Computed values

At the DFT-r2SCAN level, BaPd$_4$Sn$_{12}$ (space group Im$\bar{3}$, No. 204) shows a volume of 25 Å³ per atom.